Simulation summary

According to rev-vdW-DF2, the transition state for diffusion of B into the Mo(111) surface (1.9 B atoms/nm², between its most stable site up to 2.15 Å deep and that 2.15 to 4.3 Å deep) has a maximum atomic displacement d_max in the host of 0.45 Å and an elastic strain energy stored in the host lattice of 2.47 eV. At the rev-vdW-DF2 level, B absorbed interstitially just beneath the TiSi(210) surface with Si/Ti termination (axes b < c < a, 1.0 B atoms/nm², most stable site 2.15 to 4.3 Å deep) shows a maximum atomic displacement d_max in the host of 0.34 Å and an elastic strain energy stored in the host lattice of 0.61 eV. At the rev-vdW-DF2 level, the Cl adatom on the Al-terminated NiAl(100) surface (1.5 Cl atoms/nm², most stable site) shows a maximum atomic displacement d_max in the host of 0.16 Å and an elastic strain energy stored in the host lattice of 0.08 eV. At the rev-vdW-DF2 level, subsurface interstitial N under the Si-terminated NiSi2(111) surface (the most weakly bound atom of an adsorbed layer of 5.9 N atoms/nm² (3 per cell), with the others left on the surface, most stable site 2.58 to 5.16 Å deep) (remark: the layer reconstructs the surface, and other reconstructions may be lower; a whole plane shifted sideways, so it may depend on the slab's size) shows a magnitude of the largest host-atom displacement from all N in the simulation cell of 1.12 Å and a substrate deformation energy per supercell caused by all its N atoms of 4.05 eV. At the rev-vdW-DF2 level, the TS for inward diffusion of Si into FM Ni(100) (1.8 Si atoms/nm², between its most stable site on the surface and that 2.15 to 4.3 Å deep) (remark: the saddle leads to a state with a displaced host atom) shows a maximum atomic displacement d_max in the host of 1.08 Å and an elastic strain energy stored in the host lattice of 3.72 eV. According to rev-vdW-DF2, Si-terminated hexagonal MoSi₂(10-11) with subsurface interstitial P (1.4 P atoms/nm², most stable site 2.15 to 4.3 Å deep) (remark: metastable, as a structure with a displaced host atom lies over 1 eV lower) has a maximum atomic displacement d_max in the host of 0.65 Å and an elastic strain energy stored in the host lattice of 4.52 eV. According to rev-vdW-DF2, the TS for inward diffusion of S into FM Co(0001) (2.1 S atoms/nm², between its most stable site on the surface and that 2.15 to 4.3 Å deep) (remark: the saddle leads to a state with a displaced host atom) has a maximum atomic displacement d_max in the host of 3.77 Å and an elastic strain energy stored in the host lattice of 5.41 eV. According to rev-vdW-DF2, the transition state of nitrogen in-diffusion at the (100) surface of rhodium (the most weakly bound atom of an adsorbed layer of 10.4 N atoms/nm² (6 per cell), with the others left on the surface, between its most stable site on the surface and that up to 2.15 Å deep) has a magnitude of the largest host-atom displacement from all N in the simulation cell of 1.34 Å and a substrate deformation energy per supercell caused by all its N atoms of 4.45 eV. According to rev-vdW-DF2, N absorbed interstitially just beneath the RuAl(110) surface with Al/Ru termination (1.3 N atoms/nm², most stable site up to 2.15 Å deep) has a maximum atomic displacement d_max in the host of 0.60 Å and an elastic strain energy stored in the host lattice of 0.84 eV. At the rev-vdW-DF2 level, atomic O on the Pt(111) surface (the most weakly bound atom of an adsorbed layer of 14.8 O atoms/nm² (7 per cell), with the others left on the surface, most stable site) (remark: metastable, as a structure with a displaced host atom lies over 1 eV lower) shows a magnitude of the largest host-atom displacement from all O in the simulation cell of 0.05 Å and a substrate deformation energy per supercell caused by all its O atoms of 0.29 eV. According to rev-vdW-DF2, N at a subsurface interstitial site of Si-terminated IrSi(011) (axes b < a < c, the most weakly bound atom of an adsorbed layer of 5.1 N atoms/nm² (4 per cell), with the others left on the surface, most stable site up to 2.15 Å deep) (remark: the layer reconstructs the surface, and other reconstructions may be lower; a whole plane shifted sideways, so it may depend on the slab's size; metastable, as a structure with another adatom moved lies lower) has a magnitude of the largest host-atom displacement from all N in the simulation cell of 1.21 Å and a substrate deformation energy per supercell caused by all its N atoms of 5.66 eV.